Relaxed structures from a DFT study of W on Si's site at the C core of the basal 90° Shockley partial in SiC (P63mc)

They can include metastable forms and reference structures, such as a clean host or a free molecule. Learned potentials proposed many of the starting structures, and made any amorphous part.

The defect in the dipole's cell (C448Si447W, charge -1, net moment 1 μB), relaxed in r2SCAN:
896
Lattice="19.5527 -20.1928 -1.5565 17.7566 20.1928 1.5522 0 0 12.3107" pbc="T T T"
Si 8.84 -2.471 -0.056
C 17.582 -17.964 -0.012
Si 19.377 -17.343 -0.006
C 19.459 -15.449 -0.007
Si 15.943 -14.792 -0.009
Si 21.251 -14.828 -0.007
C 15.972 -12.902 -0.011
C 21.287 -12.923 -0.01
Si 14.207 -12.27 -0.012
Si 19.516 -12.288 -0.01
Si 24.857 -12.313 -0.015
C 14.204 -10.396 -0.014
C 19.521 -10.395 -0.012
C 24.867 -10.399 -0.012
Si 12.427 -9.782 -0.014
Si 17.742 -9.762 -0.012
Si 23.085 -9.757 -0.011
Si 28.434 -9.759 -0.013
C 12.406 -7.908 -0.02
C 17.718 -7.869 -0.014
C 23.075 -7.845 -0.011
C 28.441 -7.829 -0.008
Si 8.88 -7.35 -0.029
Si 14.163 -7.267 -0.018
Si 19.487 -7.239 -0.013
Si 24.857 -7.199 -0.009
Si 30.234 -7.203 -0.016
C 8.878 -5.499 -0.047
C 14.116 -5.39 -0.02
C 19.433 -5.349 -0.014
C 24.828 -5.286 -0.005
C 30.258 -5.286 -0.02
Si 5.402 -4.825 -0.008
Si 10.625 -4.84 -0.032
Si 15.861 -4.737 -0.017
Si 21.198 -4.706 -0.014
Si 32.079 -4.687 -0.01
Si 26.617 -4.618 0.03
C 10.598 -2.981 -0.036
C 5.482 -2.947 0.002
C 15.754 -2.847 -0.017
C 21.084 -2.811 -0.018
C 32.16 -2.781 -0.015
Si 3.789 -2.243 0.021
Si 13.956 -2.232 -0.025
Si 19.261 -2.196 -0.015
Si 24.641 -2.116 0.008
Si 30.374 -2.106 -0.028
C 13.742 -0.35 -0.013
C 19.058 -0.311 -0.013
C 36.011 -0.303 -0.003
C 26.563 -2.683 0.09
C 4.056 -0.356 0.08
Si 5.977 0.208 0.098
Si 27.172 0.537 0.368
Si 9.322 0.225 1.405
Si 25.081 0.533 1.399
C 20.235 -17.981 1.537
C 22.126 -15.469 1.535
C 16.81 -15.43 1.529
Si 23.929 -14.859 1.528
Si 18.59 -14.808 1.53
C 13.328 -12.88 1.528
C 18.625 -12.911 1.529
C 23.958 -12.943 1.526
Si 16.859 -12.278 1.527
Si 22.183 -12.299 1.529
C 11.549 -10.409 1.525
C 16.859 -10.394 1.525
C 22.192 -10.396 1.528
C 27.541 -10.406 1.526
Si 9.772 -9.807 1.525
Si 15.083 -9.769 1.524
Si 20.409 -9.762 1.527
Si 25.761 -9.755 1.527
C 9.761 -7.944 1.516
C 15.058 -7.885 1.52
C 20.39 -7.861 1.526
C 25.761 -7.832 1.529
Si 11.52 -7.309 1.52
Si 16.819 -7.25 1.523
Si 22.166 -7.226 1.527
Si 27.548 -7.187 1.535
C 6.234 -5.489 1.531
C 11.492 -5.442 1.516
C 16.765 -5.365 1.521
C 22.117 -5.331 1.527
C 27.555 -5.267 1.546
Si 8.004 -4.929 1.501
Si 13.226 -4.767 1.518
Si 18.519 -4.722 1.523
Si 23.89 -4.676 1.531
Si 29.383 -4.654 1.533
C 8.018 -3.114 1.466
C 13.14 -2.878 1.521
C 18.404 -2.83 1.522
C 23.775 -2.782 1.532
C 29.453 -2.757 1.533
Si 11.359 -2.279 1.507
Si 16.595 -2.21 1.522
Si 21.937 -2.175 1.526
Si 33.115 -2.171 1.528
C 11.119 -0.391 1.54
C 16.38 -0.325 1.535
C 21.695 -0.293 1.523
C 33.359 -0.279 1.502
Si 14.544 0.29 1.542
Si 19.895 0.328 1.529
Si 35.163 0.337 1.526
Si 29.927 0.396 1.524
C 8.969 2.113 1.483
C 14.387 2.186 1.536
C 19.73 2.221 1.532
C 24.915 2.384 1.548
Si 5.2 2.779 1.549
Si 10.759 2.768 1.516
Si 16.156 2.823 1.534
Si 21.473 2.863 1.534
Si 31.861 2.896 1.545
C 5.259 4.689 1.543
C 10.697 4.672 1.531
C 16.075 4.716 1.537
C 21.401 4.747 1.542
C 31.924 4.782 1.544
Si 7.066 5.308 1.522
Si 12.478 5.323 1.533
Si 17.843 5.355 1.538
Si 23.15 5.401 1.549
Si 28.429 5.459 1.548
C 7.082 7.233 1.534
C 12.45 7.235 1.538
C 17.802 7.251 1.541
C 23.121 7.278 1.547
C 28.428 7.322 1.543
Si 10.659 7.859 1.539
Si 16.017 7.873 1.541
Si 21.343 7.883 1.543
Si 26.653 7.914 1.549
C 10.66 9.778 1.543
C 16.008 9.767 1.544
C 21.327 9.758 1.543
C 26.644 9.774 1.54
Si 14.231 10.407 1.545
Si 19.557 10.393 1.544
Si 24.867 10.379 1.542
C 24.863 12.244 1.54
C 14.25 12.313 1.548
C 19.567 12.282 1.547
Si 16.039 12.931 1.548
Si 21.342 12.892 1.546
C 2.88 -2.878 1.551
Si 6.35 -2.38 1.563
Si 27.66 -2.092 1.606
C 1.342 -0.319 1.556
Si 3.157 0.294 1.57
C 3.362 2.188 1.557
C 30.086 2.29 1.558
Si 26.666 2.99 1.6
C 26.669 4.845 1.573
C 16.092 14.825 1.552
C 21.381 14.77 1.55
Si 17.889 15.449 1.553
C 18 17.344 1.56
Si 16.255 17.995 1.555
C 28.156 -0.238 1.737
C 6.731 -0.548 1.804
C 8.238 -0.554 2.626
C 8.875 -5.507 3.047
Si 10.606 -4.827 3.047
C 10.558 -2.934 3.049
Si 8.782 -2.378 2.959
Si 24.682 -2.121 3.04
C 24.414 -0.238 2.996
C 30.82 -0.247 3.015
Si 22.558 0.359 3.041
Si 7.941 2.728 3.011
C 7.957 4.65 3.046
C 17.577 -17.963 3.068
Si 19.373 -17.342 3.073
C 19.457 -15.448 3.071
Si 15.953 -14.779 3.068
Si 21.248 -14.826 3.072
C 15.979 -12.894 3.068
C 21.285 -12.922 3.068
Si 14.21 -12.272 3.068
Si 19.514 -12.288 3.068
Si 24.858 -12.315 3.064
C 14.206 -10.399 3.065
C 19.52 -10.395 3.066
C 24.868 -10.4 3.066
Si 12.43 -9.788 3.062
Si 17.741 -9.763 3.065
Si 23.085 -9.758 3.067
Si 28.434 -9.759 3.067
C 12.412 -7.918 3.054
C 17.717 -7.871 3.063
C 23.075 -7.846 3.066
C 28.441 -7.829 3.075
Si 8.881 -7.356 3.059
Si 14.167 -7.274 3.057
Si 19.486 -7.24 3.064
Si 24.858 -7.2 3.068
Si 30.234 -7.204 3.076
C 14.123 -5.397 3.053
C 19.431 -5.35 3.063
C 24.83 -5.289 3.067
C 30.26 -5.286 3.084
Si 5.396 -4.833 3.08
Si 15.864 -4.739 3.06
Si 21.195 -4.708 3.064
Si 32.085 -4.695 3.075
Si 26.62 -4.621 3.074
C 5.47 -2.958 3.101
C 15.759 -2.847 3.061
C 21.077 -2.816 3.063
C 32.18 -2.8 3.08
C 26.571 -2.688 3.077
Si 3.77 -2.254 3.095
Si 13.963 -2.24 3.063
Si 19.258 -2.198 3.062
Si 30.411 -2.11 3.07
C 3.958 -0.356 3.122
C 13.692 -0.358 3.109
C 19.046 -0.314 3.058
C 35.997 -0.301 3.077
Si 11.815 0.228 3.142
Si 0.503 0.319 3.096
Si 17.242 0.313 3.062
Si 32.564 0.363 3.053
C 6.071 2.124 3.086
C 11.668 2.129 3.08
C 17.076 2.207 3.068
C 22.36 2.245 3.074
C 32.713 2.257 3.077
C 27.53 2.377 3.147
Si 2.496 2.825 3.098
Si 13.458 2.787 3.077
Si 18.829 2.843 3.069
Si 24.075 2.928 3.097
Si 34.49 2.872 3.078
Si 29.28 3 3.093
C 13.383 4.688 3.074
C 18.747 4.73 3.075
C 24.035 4.798 3.099
C 29.304 4.852 3.083
Si 9.764 5.283 3.068
Si 15.162 5.338 3.076
Si 20.504 5.371 3.079
Si 25.786 5.443 3.106
Si 31.074 5.439 3.082
C 9.762 7.214 3.076
C 15.126 7.242 3.079
C 20.466 7.259 3.082
C 25.772 7.308 3.091
Si 7.981 7.864 3.075
Si 13.337 7.864 3.08
Si 18.686 7.877 3.08
Si 23.996 7.899 3.086
Si 29.312 7.921 3.082
C 13.334 9.772 3.083
C 18.672 9.763 3.082
C 23.982 9.763 3.081
Si 11.554 10.423 3.082
Si 16.899 10.4 3.083
Si 22.208 10.381 3.083
C 11.568 12.347 3.086
C 16.916 12.298 3.086
C 22.207 12.256 3.085
Si 23.979 12.849 3.081
Si 18.697 12.916 3.087
Si 13.365 12.954 3.085
C 18.747 14.804 3.091
C 13.408 14.854 3.087
Si 20.533 15.422 3.091
Si 15.219 15.469 3.089
C 15.324 17.367 3.091
Si 18.907 17.977 3.1
Si 5.754 0.228 3.17
Si 27.878 0.565 3.442
Si 8.297 0.203 4.371
C 8.04 -3.026 4.537
Si 29.971 0.542 4.473
C 8.79 2.077 4.535
C 20.233 -17.979 4.613
C 22.124 -15.466 4.611
C 16.808 -15.433 4.608
Si 23.927 -14.855 4.608
Si 18.589 -14.809 4.61
C 13.326 -12.888 4.607
C 18.625 -12.912 4.608
C 23.957 -12.941 4.604
Si 16.859 -12.278 4.607
Si 22.182 -12.298 4.607
C 11.552 -10.411 4.602
C 16.859 -10.394 4.605
C 22.192 -10.395 4.606
C 27.54 -10.409 4.603
Si 9.775 -9.815 4.602
Si 15.083 -9.769 4.603
Si 20.41 -9.761 4.605
Si 25.761 -9.755 4.605
C 9.767 -7.958 4.593
C 15.058 -7.885 4.599
C 20.391 -7.859 4.603
C 25.76 -7.83 4.608
Si 11.524 -7.32 4.589
Si 16.82 -7.251 4.601
Si 22.168 -7.223 4.605
Si 27.543 -7.178 4.614
C 6.248 -5.479 4.608
C 11.501 -5.457 4.579
C 16.766 -5.367 4.599
C 22.123 -5.325 4.603
C 27.533 -5.243 4.625
Si 8.011 -4.883 4.577
Si 13.239 -4.79 4.595
Si 18.521 -4.724 4.601
Si 23.901 -4.67 4.603
Si 29.337 -4.603 4.609
C 2.873 -2.873 4.632
C 13.173 -2.911 4.597
C 18.408 -2.832 4.601
C 23.809 -2.767 4.594
C 29.335 -2.629 4.605
Si 11.401 -2.36 4.614
Si 6.357 -2.312 4.634
Si 16.605 -2.213 4.6
Si 21.948 -2.174 4.595
Si 33.125 -2.172 4.611
C 1.348 -0.319 4.646
C 16.41 -0.327 4.601
C 21.698 -0.294 4.569
C 33.359 -0.28 4.608
Si 14.597 0.292 4.609
Si 19.897 0.328 4.586
Si 35.158 0.338 4.619
Si 25.121 0.385 4.596
C 3.368 2.184 4.644
C 14.407 2.186 4.605
C 19.727 2.22 4.605
C 24.962 2.283 4.629
C 30.144 2.392 4.621
Si 10.685 2.683 4.599
Si 5.207 2.774 4.644
Si 16.168 2.827 4.607
Si 21.467 2.863 4.61
Si 31.895 2.939 4.618
C 10.659 4.623 4.61
C 5.261 4.684 4.627
C 16.079 4.717 4.612
C 21.399 4.748 4.617
C 26.667 4.832 4.648
C 31.944 4.811 4.619
Si 7.068 5.294 4.604
Si 12.456 5.298 4.612
Si 17.846 5.357 4.615
Si 23.144 5.413 4.625
Si 28.43 5.448 4.631
C 7.083 7.224 4.613
C 12.439 7.221 4.616
C 17.803 7.252 4.618
C 23.117 7.286 4.624
C 28.429 7.315 4.623
Si 10.655 7.858 4.615
Si 16.017 7.872 4.617
Si 21.341 7.886 4.621
Si 26.654 7.912 4.627
C 10.659 9.777 4.62
C 16.008 9.767 4.62
C 21.326 9.76 4.622
C 26.645 9.77 4.618
Si 14.231 10.408 4.621
Si 19.556 10.393 4.622
Si 24.867 10.376 4.621
C 24.863 12.241 4.619
C 14.249 12.315 4.624
C 19.565 12.281 4.625
Si 16.038 12.932 4.625
Si 21.34 12.89 4.625
C 16.09 14.826 4.628
C 21.376 14.768 4.63
Si 17.887 15.45 4.63
C 17.996 17.347 4.637
Si 16.249 17.995 4.632
Si 27.38 -2.064 4.672
C 6.55 -0.414 4.73
Si 3.17 0.292 4.677
Si 26.672 2.972 4.674
C 11.014 -0.529 4.8
C 26.896 -0.233 4.797
C 9.48 -0.563 5.531
Si 8.962 -2.393 5.998
C 17.581 -17.964 6.145
C 19.459 -15.449 6.15
Si 15.943 -14.793 6.146
C 15.973 -12.902 6.145
C 21.287 -12.922 6.147
Si 14.208 -12.271 6.144
Si 19.515 -12.288 6.146
Si 24.859 -12.315 6.143
C 14.206 -10.398 6.142
C 19.521 -10.395 6.144
C 24.867 -10.4 6.144
Si 12.429 -9.787 6.141
Si 17.742 -9.762 6.143
Si 23.085 -9.758 6.144
Si 28.434 -9.759 6.142
C 12.41 -7.915 6.135
C 17.718 -7.87 6.141
C 23.075 -7.846 6.144
C 28.441 -7.829 6.147
Si 8.882 -7.363 6.127
Si 14.167 -7.276 6.139
Si 19.487 -7.239 6.142
Si 24.857 -7.199 6.146
Si 30.233 -7.203 6.139
C 8.887 -5.519 6.104
C 14.125 -5.4 6.138
C 19.433 -5.35 6.14
C 24.828 -5.286 6.15
C 30.258 -5.286 6.135
Si 10.638 -4.886 6.136
Si 5.397 -4.827 6.144
Si 15.869 -4.743 6.139
Si 21.199 -4.706 6.141
Si 32.079 -4.687 6.145
C 10.648 -3.056 6.138
C 5.466 -2.948 6.148
C 15.772 -2.853 6.14
C 21.086 -2.811 6.136
C 32.16 -2.781 6.141
Si 13.985 -2.246 6.14
Si 19.265 -2.197 6.137
Si 30.374 -2.106 6.127
C 13.798 -0.358 6.148
C 19.069 -0.312 6.135
C 24.235 -0.262 6.099
C 30.642 -0.214 6.079
Si 17.259 0.314 6.139
Si 22.491 0.349 6.122
Si 32.497 0.373 6.126
C 11.701 2.128 6.127
C 17.081 2.207 6.145
C 22.35 2.244 6.145
Si 7.959 2.715 6.122
Si 13.475 2.8 6.137
Si 18.833 2.842 6.147
C 7.964 4.643 6.142
C 13.39 4.695 6.148
Si 9.765 5.284 6.147
Si 15.167 5.342 6.15
Si 19.376 -17.343 6.152
Si 21.25 -14.827 6.151
Si 26.617 -4.618 6.185
C 26.563 -2.683 6.245
Si 3.774 -2.246 6.176
Si 24.641 -2.117 6.163
C 4.028 -0.354 6.236
C 36.005 -0.303 6.152
Si 11.996 0.231 6.182
Si 0.495 0.321 6.173
C 6.099 2.131 6.202
C 32.701 2.259 6.156
C 27.518 2.353 6.226
Si 2.492 2.829 6.178
Si 24.069 2.932 6.151
Si 29.272 2.948 6.175
Si 34.485 2.869 6.161
C 18.749 4.73 6.153
C 24.032 4.8 6.157
C 29.297 4.82 6.169
Si 20.506 5.371 6.157
Si 25.786 5.44 6.18
Si 31.067 5.427 6.16
C 9.763 7.215 6.152
C 15.129 7.245 6.155
C 20.467 7.258 6.16
C 25.772 7.306 6.168
Si 7.981 7.862 6.154
Si 13.338 7.864 6.153
Si 18.687 7.877 6.158
Si 23.995 7.898 6.164
Si 29.314 7.921 6.159
C 13.336 9.77 6.157
C 18.672 9.763 6.16
C 23.982 9.761 6.16
Si 11.557 10.418 6.159
Si 16.899 10.4 6.16
Si 22.21 10.383 6.16
C 11.573 12.336 6.163
C 16.915 12.298 6.163
C 22.212 12.26 6.162
Si 18.695 12.916 6.164
Si 23.987 12.854 6.159
Si 13.368 12.951 6.165
C 18.744 14.805 6.169
C 13.414 14.85 6.169
Si 20.53 15.424 6.171
Si 15.221 15.467 6.168
C 15.329 17.365 6.172
Si 18.902 17.978 6.181
Si 5.904 0.226 6.307
Si 27.171 0.537 6.524
Si 9.426 0.181 7.37
C 8.048 -3.061 7.529
Si 8.017 -4.897 7.621
Si 25.08 0.533 7.555
C 8.989 2.088 7.592
C 20.236 -17.981 7.695
C 22.127 -15.469 7.692
C 16.809 -15.43 7.685
Si 23.931 -14.859 7.689
Si 18.589 -14.808 7.686
C 13.329 -12.88 7.684
C 18.625 -12.911 7.684
C 23.958 -12.943 7.684
Si 16.859 -12.278 7.683
Si 22.183 -12.299 7.685
C 11.551 -10.41 7.682
C 16.86 -10.395 7.681
C 22.192 -10.396 7.683
C 27.542 -10.406 7.681
Si 9.773 -9.81 7.682
Si 15.083 -9.77 7.681
Si 20.409 -9.762 7.683
Si 25.762 -9.756 7.683
C 9.764 -7.949 7.673
C 15.059 -7.887 7.679
C 20.39 -7.861 7.682
C 25.761 -7.832 7.685
Si 11.526 -7.321 7.681
Si 16.82 -7.251 7.68
Si 22.166 -7.226 7.683
Si 27.548 -7.187 7.69
C 6.245 -5.477 7.678
C 11.505 -5.464 7.681
C 16.768 -5.367 7.679
C 22.117 -5.331 7.682
C 27.555 -5.267 7.701
Si 13.236 -4.778 7.677
Si 18.523 -4.724 7.679
Si 23.89 -4.676 7.686
Si 29.383 -4.654 7.688
C 2.873 -2.88 7.705
C 13.168 -2.89 7.679
C 18.414 -2.832 7.678
C 23.775 -2.782 7.687
C 29.453 -2.757 7.689
Si 6.354 -2.378 7.685
Si 11.397 -2.301 7.667
Si 16.611 -2.212 7.68
Si 21.937 -2.176 7.682
Si 33.115 -2.171 7.685
C 11.195 -0.413 7.702
C 1.332 -0.319 7.711
C 16.426 -0.326 7.679
C 21.696 -0.294 7.678
C 33.358 -0.279 7.658
Si 3.143 0.296 7.734
Si 14.618 0.295 7.69
Si 19.897 0.328 7.684
Si 35.161 0.337 7.683
Si 29.927 0.396 7.68
C 3.36 2.19 7.717
C 14.406 2.191 7.678
C 19.73 2.22 7.687
C 30.086 2.29 7.714
C 24.914 2.384 7.703
Si 5.198 2.787 7.721
Si 10.773 2.764 7.665
Si 16.168 2.829 7.683
Si 21.473 2.863 7.689
Si 31.861 2.896 7.7
C 5.258 4.693 7.704
C 10.699 4.671 7.681
C 16.081 4.72 7.689
C 21.401 4.747 7.697
C 26.669 4.845 7.728
C 31.924 4.782 7.699
Si 7.069 5.297 7.683
Si 12.48 5.325 7.689
Si 17.846 5.358 7.691
Si 23.15 5.4 7.705
Si 28.43 5.458 7.703
C 7.084 7.226 7.691
C 12.45 7.236 7.694
C 17.804 7.253 7.695
C 23.121 7.278 7.703
C 28.429 7.322 7.698
Si 10.659 7.859 7.692
Si 16.019 7.874 7.694
Si 21.344 7.883 7.699
Si 26.653 7.912 7.705
C 10.66 9.778 7.697
C 16.009 9.769 7.698
C 21.328 9.759 7.699
C 26.644 9.77 7.697
Si 14.231 10.407 7.698
Si 19.557 10.393 7.699
Si 24.867 10.375 7.698
C 24.864 12.239 7.695
C 14.25 12.313 7.702
C 19.566 12.282 7.702
Si 16.038 12.931 7.703
Si 21.342 12.891 7.702
C 16.09 14.824 7.707
C 21.377 14.769 7.705
Si 17.886 15.449 7.709
C 17.994 17.344 7.717
Si 16.251 17.995 7.711
Si 27.66 -2.092 7.762
Si 26.666 2.99 7.756
C 6.729 -0.549 7.886
C 28.156 -0.239 7.892
C 8.252 -0.581 8.56
Si 8.801 -2.373 9.064
C 17.577 -17.963 9.224
Si 19.373 -17.342 9.229
C 19.457 -15.448 9.226
Si 15.953 -14.779 9.224
Si 21.248 -14.826 9.227
C 15.979 -12.894 9.223
C 21.285 -12.922 9.224
Si 14.21 -12.272 9.224
Si 19.514 -12.288 9.224
Si 24.862 -12.317 9.219
C 14.206 -10.399 9.221
C 19.521 -10.395 9.222
C 24.869 -10.401 9.222
Si 12.431 -9.788 9.221
Si 17.741 -9.763 9.221
Si 23.086 -9.758 9.222
Si 28.435 -9.758 9.222
C 12.414 -7.919 9.217
C 17.717 -7.871 9.22
C 23.076 -7.846 9.222
C 28.441 -7.828 9.23
Si 8.879 -7.344 9.206
Si 14.167 -7.271 9.217
Si 19.486 -7.24 9.22
Si 24.858 -7.2 9.223
Si 30.234 -7.203 9.232
C 8.872 -5.489 9.183
C 14.125 -5.395 9.215
C 19.432 -5.351 9.22
C 24.83 -5.289 9.222
C 30.26 -5.286 9.24
Si 5.398 -4.832 9.225
Si 10.61 -4.823 9.198
Si 15.867 -4.738 9.218
Si 21.196 -4.708 9.221
Si 32.086 -4.695 9.231
Si 26.62 -4.621 9.23
C 5.477 -2.966 9.229
C 10.562 -2.944 9.181
C 15.77 -2.849 9.218
C 21.079 -2.816 9.219
C 32.18 -2.8 9.236
C 26.571 -2.688 9.232
Si 3.779 -2.251 9.239
Si 13.979 -2.228 9.22
Si 19.261 -2.198 9.22
Si 24.682 -2.121 9.196
Si 30.411 -2.11 9.226
C 13.787 -0.345 9.219
C 19.051 -0.314 9.217
C 35.997 -0.301 9.235
C 24.412 -0.238 9.152
C 30.819 -0.247 9.171
Si 11.944 0.254 9.244
Si 17.252 0.314 9.223
Si 22.556 0.358 9.198
Si 32.564 0.363 9.209
C 6.096 2.119 9.237
C 11.711 2.159 9.209
C 17.077 2.208 9.224
C 22.358 2.245 9.231
C 32.713 2.257 9.233
Si 7.977 2.685 9.168
Si 13.48 2.806 9.221
Si 18.83 2.844 9.225
Si 34.489 2.872 9.235
Si 29.28 3 9.248
C 7.978 4.63 9.202
C 13.4 4.705 9.226
C 18.748 4.731 9.23
C 29.304 4.852 9.238
Si 9.778 5.288 9.222
Si 15.172 5.347 9.229
Si 20.505 5.372 9.234
Si 31.074 5.439 9.238
C 9.765 7.218 9.23
C 15.132 7.249 9.233
C 20.466 7.26 9.237
C 25.772 7.307 9.247
Si 7.984 7.863 9.231
Si 13.342 7.872 9.233
Si 18.687 7.878 9.235
Si 23.995 7.899 9.242
Si 29.313 7.921 9.238
C 13.336 9.777 9.236
C 18.672 9.764 9.238
C 23.982 9.763 9.238
Si 11.555 10.424 9.237
Si 16.899 10.401 9.238
Si 22.209 10.384 9.238
C 11.568 12.348 9.241
C 16.915 12.298 9.241
C 22.211 12.26 9.239
Si 18.696 12.916 9.242
Si 23.985 12.856 9.234
Si 13.365 12.954 9.24
C 18.745 14.804 9.246
C 13.408 14.854 9.242
Si 20.531 15.421 9.247
Si 15.219 15.469 9.245
C 15.323 17.367 9.248
C 3.969 -0.357 9.259
Si 5.799 0.216 9.305
Si 0.504 0.319 9.255
C 27.53 2.377 9.302
Si 2.498 2.824 9.258
Si 24.074 2.927 9.253
C 24.035 4.798 9.254
Si 25.786 5.442 9.262
Si 18.903 17.978 9.256
Si 27.878 0.565 9.598
W 8.733 0.118 10.579
Si 29.971 0.542 10.628
C 9.762 -7.945 10.745
Si 11.521 -7.307 10.747
C 11.493 -5.442 10.737
Si 8.009 -4.875 10.718
Si 13.227 -4.765 10.747
C 8.037 -3.015 10.674
C 13.14 -2.884 10.744
Si 11.355 -2.257 10.726
C 11.12 -0.411 10.713
C 21.696 -0.294 10.728
Si 19.894 0.328 10.747
C 8.924 2.172 10.731
Si 10.755 2.749 10.744
C 20.236 -17.98 10.766
C 22.127 -15.468 10.764
C 16.807 -15.432 10.763
Si 23.931 -14.859 10.759
Si 18.588 -14.809 10.765
C 13.325 -12.887 10.762
C 18.625 -12.912 10.763
C 23.958 -12.942 10.758
Si 16.859 -12.278 10.763
Si 22.183 -12.299 10.761
C 11.55 -10.408 10.759
C 16.859 -10.394 10.761
C 22.192 -10.396 10.761
C 27.541 -10.407 10.758
Si 9.773 -9.807 10.757
Si 15.083 -9.767 10.759
Si 20.41 -9.761 10.76
Si 25.762 -9.755 10.76
C 15.058 -7.883 10.757
C 20.392 -7.859 10.759
C 25.76 -7.829 10.763
Si 16.82 -7.25 10.758
Si 22.169 -7.223 10.76
Si 27.543 -7.178 10.769
C 6.247 -5.474 10.76
C 16.766 -5.366 10.757
C 22.123 -5.325 10.76
C 27.533 -5.243 10.78
Si 18.52 -4.723 10.758
Si 23.901 -4.669 10.759
Si 29.337 -4.603 10.765
C 2.886 -2.873 10.784
C 18.407 -2.831 10.759
C 23.809 -2.767 10.75
C 29.335 -2.629 10.761
Si 6.346 -2.306 10.764
Si 16.604 -2.21 10.759
Si 21.948 -2.173 10.752
Si 33.126 -2.172 10.767
Si 27.379 -2.064 10.827
C 6.55 -0.455 10.805
C 1.361 -0.32 10.8
C 16.411 -0.325 10.764
C 33.359 -0.28 10.764
Si 3.196 0.285 10.824
Si 14.596 0.295 10.764
Si 35.16 0.338 10.776
Si 25.121 0.385 10.751
C 3.382 2.181 10.797
C 14.407 2.192 10.763
C 19.725 2.22 10.763
C 24.962 2.283 10.785
C 30.144 2.392 10.777
Si 5.228 2.762 10.794
Si 16.167 2.829 10.764
Si 21.466 2.863 10.767
Si 31.895 2.939 10.774
Si 26.672 2.972 10.829
C 5.27 4.677 10.781
C 10.698 4.671 10.761
C 16.082 4.721 10.768
C 21.398 4.748 10.773
C 26.666 4.832 10.804
C 31.944 4.811 10.775
Si 7.08 5.284 10.758
Si 12.479 5.325 10.765
Si 17.847 5.358 10.771
Si 23.144 5.413 10.781
Si 28.429 5.448 10.787
C 7.088 7.219 10.766
C 12.452 7.239 10.771
C 17.805 7.253 10.774
C 23.117 7.286 10.78
C 28.429 7.316 10.779
Si 10.661 7.862 10.769
Si 16.02 7.875 10.773
Si 21.341 7.887 10.777
Si 26.653 7.913 10.783
C 10.661 9.78 10.775
C 16.009 9.77 10.776
C 21.326 9.761 10.777
C 26.644 9.771 10.774
Si 14.232 10.41 10.776
Si 19.556 10.394 10.777
Si 24.868 10.379 10.775
C 24.864 12.246 10.772
C 14.25 12.316 10.779
C 19.566 12.281 10.78
Si 16.039 12.932 10.78
Si 21.341 12.891 10.779
C 16.091 14.826 10.783
C 21.378 14.767 10.782
Si 17.888 15.45 10.786
C 17.997 17.347 10.794
Si 16.25 17.995 10.79
C 26.895 -0.233 10.952
C 8.816 -0.668 12.238
C 30.641 -0.214 12.235
C 24.235 -0.262 12.254
Si 0.504 0.32 12.325
Si 11.901 0.251 12.259
Si 17.241 0.314 12.305
Si 22.491 0.349 12.278
Si 32.497 0.373 12.281
C 6.128 2.121 12.347
C 11.698 2.157 12.288
C 17.074 2.207 12.306
C 22.35 2.244 12.301
C 32.701 2.259 12.312
Si 7.981 2.721 12.283
Si 2.497 2.826 12.327
Si 13.472 2.802 12.298
Si 18.828 2.841 12.306
Si 24.069 2.932 12.306
Si 29.272 2.948 12.331
Si 34.485 2.869 12.316
C 7.976 4.652 12.302
C 13.396 4.701 12.305
C 18.747 4.729 12.31
C 24.032 4.8 12.312
C 29.297 4.821 12.324
Si 9.777 5.294 12.299
Si 15.169 5.344 12.307
Si 20.505 5.37 12.313
Si 25.786 5.441 12.336
Si 31.067 5.428 12.316
C 9.767 7.222 12.308
C 15.131 7.247 12.311
C 20.466 7.258 12.315
C 25.772 7.307 12.323
Si 7.983 7.863 12.307
Si 13.343 7.87 12.31
Si 18.686 7.877 12.314
Si 23.995 7.899 12.319
Si 29.312 7.923 12.315
C 13.337 9.774 12.315
C 18.672 9.763 12.316
C 23.983 9.764 12.315
Si 11.557 10.419 12.315
Si 16.899 10.401 12.316
Si 22.21 10.384 12.316
C 11.574 12.337 12.319
C 16.915 12.299 12.319
C 22.212 12.261 12.317
Si 18.697 12.917 12.319
Si 23.987 12.859 12.313
Si 13.368 12.952 12.321
C 18.748 14.806 12.324
C 13.415 14.851 12.324
Si 20.536 15.426 12.325
Si 15.222 15.468 12.324
C 15.331 17.365 12.328
Si 18.913 17.978 12.336
C 27.518 2.353 12.381
